Calculations on Li2VF6 in P42/mnm with PBE+U yield an E_f of -3.17 eV/atom.

With SevenNet-l3i5 (machine-learned potential), we obtain for Ti5S7Se3 in P3m1 (remark: doubtful: it includes the strain energy of another functional's geometry) an E_f of -1.22 eV/atom.

Calculations on GeBi2Sb2Te7 in P3m1 with PW91 (remark: doubtful: it includes the strain energy of another functional's geometry) yield an E_f of -0.16 eV/atom.

Calculations on SnGeO4 in Pnc2 with LAK (remark: doubtful: it includes the strain energy of another functional's geometry) yield an E_f of -1.89 eV/atom.

With r²SCAN, we obtain for CsRbGe2Br6 in Pm (remark: doubtful: it includes the strain energy of another functional's geometry) an E_f of -1.32 eV/atom.

Calculations on WMo2CrN4 in P-3m1 with MACE-MPA-0 (machine-learned potential) yield an E_f of -0.40 eV/atom.

With r²SCAN, we obtain for BeHgS2 in R3m an E_f of -0.56 eV/atom.

Calculations on PbRhPAs in P3m1 with PBEsol yield an E_f of 0.00 eV/atom.

With r²SCAN, we obtain for InScO3 in R-3c an E_f of -2.70 eV/atom.

Calculations on HfPtSe4 in C2/m with LDA (remark: doubtful: it includes the strain energy of another functional's geometry) yield an E_f of -0.75 eV/atom.

Calculations on In2Ga3AlN6 in Cm with PET-MAD-S 1.6 (machine-learned potential) yield an E_f of -0.60 eV/atom.

With PET-OMat-S (machine-learned potential), we obtain for In2Ga2SSe3 in P3m1 (remark: doubtful: it includes the strain energy of another functional's geometry) an E_f of -0.53 eV/atom.

Calculations on K5SeCl3 in P-62m with LDA yield an E_f of -1.55 eV/atom.

With PET-OMat-S (machine-learned potential), we obtain for Hf2Sn2PI in P4mm an E_f of -0.28 eV/atom.

Calculations on TaReS2Se2 in P-6m2 with LDA (remark: doubtful: it includes the strain energy of another functional's geometry) yield an E_f of -0.62 eV/atom.

With PET-OMat-S (machine-learned potential), we obtain for FeCo4Ni3 in P-4m2 an E_f of -0.02 eV/atom.

Calculations on NbCr4MoC6 in P-6m2 with PBEsol yield an E_f of -0.08 eV/atom.

With r²SCAN, we obtain for Sn2Ge3Si3 in Cm (remark: doubtful: it includes the strain energy of another functional's geometry) an E_f of 0.12 eV/atom.

Calculations on BaAu4Bi2 in R-3m with PBE yield an E_f of -0.26 eV/atom.

With MACE-MPA-0 (machine-learned potential), we obtain for ZrPtSiP in P4/nmm an E_f of -0.73 eV/atom.

Calculations on MoPb2 in P6222 with r²SCAN yield an E_f of 0.70 eV/atom.

Calculations on In2AuP3 in P3m1 with PBEsol yield an E_f of 0.01 eV/atom.

Calculations on Sm3MnAu5 in R-3 with PBE yield an E_f of -0.68 eV/atom.

With WC, we obtain for AgAuPdSn in Pm (remark: doubtful: it includes the strain energy of another functional's geometry) an E_f of -0.23 eV/atom.

With PBEsol, we obtain for Ti3SiGe4 in P3m1 an E_f of 0.47 eV/atom.

With SevenNet-l3i5 (machine-learned potential), we obtain for In4AlAs5 in R3m an E_f of -0.27 eV/atom.

Calculations on SnCdO2 in P4mm with PBE+D3(BJ) yield an E_f of -1.01 eV/atom.

With PBE, we obtain for TiAl2NbCo8 in P3m1 (remark: doubtful: it includes the strain energy of another functional's geometry) an E_f of -0.27 eV/atom.

With PET-OMat-S (machine-learned potential), we obtain for Ni2Cu3Al3 in P-6m2 an E_f of -0.27 eV/atom.

With rSCAN, we obtain for SrAl2PbO6 in P4/mmm (remark: doubtful: it includes the strain energy of another functional's geometry) an E_f of -2.49 eV/atom.

Calculations on Bi2InGaO6 in P-3m1 with LDA yield an E_f of -1.36 eV/atom.

Calculations on Cs2Au4CdS4 in Ibam with PBE+D3 (remark: doubtful: it includes the strain energy of another functional's geometry) yield an E_f of -0.66 eV/atom.